DFT results

tetragonal CrP(100) surface [I4_1md], d_slab = 7.5 Å / PBEsol+DMFT / maximum PM-phase persistent d-shell moment 3.627 Bohr magnetons / max. instantaneous d moment 3.835 Bohr magnetons
monoclinic FeW7B4 [C2/m], closely spaced impurity pair / PBEsol+DMFT / maximum PM-phase persistent d-shell moment 1.005 Bohr magnetons / max. instantaneous d moment 2.040 Bohr magnetons
tetragonal RuCo2Ni [P4/mmm] / PBEsol+DMFT / maximum PM-phase persistent d-shell moment 0.813 Bohr magnetons / max. instantaneous d moment 1.649 Bohr magnetons
Zn3V2O8 [Cmce] / PBEsol+DMFT / maximum PM-phase persistent d-shell moment 0.000 Bohr magnetons / max. instantaneous d moment 1.475 Bohr magnetons
cubic Cs2MnCl6(110) surface [Fm-3m], d_slab = 7.2 Å / PBEsol+DMFT / maximum PM-phase persistent d-shell moment 3.233 Bohr magnetons / max. instantaneous d moment 3.445 Bohr magnetons
tetragonal MnIr7 [I4/mmm], Mo substituting for Mn, 1 of 4 replaced / PBEsol+DMFT / maximum PM-phase persistent d-shell moment 3.294 Bohr magnetons / max. instantaneous d moment 3.542 Bohr magnetons
Fe3Ge [Pm-3m] / PBEsol+DMFT / maximum PM-phase persistent d-shell moment 1.505 Bohr magnetons / max. instantaneous d moment 2.179 Bohr magnetons
V2Se [P4/nmm], Br substituting for Se, 1 in 8 / PBEsol+DMFT / maximum PM-phase persistent d-shell moment 0.333 Bohr magnetons / max. instantaneous d moment 1.952 Bohr magnetons
orthorhombic Zr3TiTa2Ge4 [Amm2] / PBEsol+DMFT / maximum PM-phase persistent d-shell moment 0.085 Bohr magnetons / max. instantaneous d moment 1.611 Bohr magnetons / mass enhancement m*/m 1.030
monoclinic FePt2Ni8(100) surface [C2/m], d_slab = 12.3 Å / PBEsol+DMFT / maximum PM-phase persistent d-shell moment 2.610 Bohr magnetons / max. instantaneous d moment 2.812 Bohr magnetons
tetragonal CaCo2Sb2(100) surface [I4/mmm], d_slab = 8.5 Å / PBEsol+DMFT / maximum PM-phase persistent d-shell moment 1.102 Bohr magnetons / max. instantaneous d moment 1.615 Bohr magnetons / mass enhancement m*/m 2.462
Ba2TiFeO6 [Fm-3m], neutral Fe vacancy, 40-atom cell / PBEsol+DMFT / maximum PM-phase persistent d-shell moment 2.969 Bohr magnetons / max. instantaneous d moment 3.221 Bohr magnetons
FeRh2Pt [P4/mmm], neutral Pt vacancy, 32-atom cell / PBEsol+DMFT / maximum PM-phase persistent d-shell moment 2.766 Bohr magnetons / max. instantaneous d moment 2.964 Bohr magnetons
tetragonal PdNiSn4(101) surface [P4/mmm], d_slab = 3.7 Å / PBEsol+DMFT / maximum PM-phase persistent d-shell moment 0.084 Bohr magnetons / max. instantaneous d moment 0.969 Bohr magnetons / mass enhancement m*/m 1.106
tetragonal MnFePt4Ga2 [P4/mmm], Os substituting for Fe, 1 of 4 replaced / PBEsol+DMFT / maximum PM-phase persistent d-shell moment 3.887 Bohr magnetons / max. instantaneous d moment 3.991 Bohr magnetons
NbAu6Zn [P4/mmm] / PBEsol+DMFT / maximum PM-phase persistent d-shell moment 0.794 Bohr magnetons / max. instantaneous d moment 1.976 Bohr magnetons / mass enhancement m*/m 1.323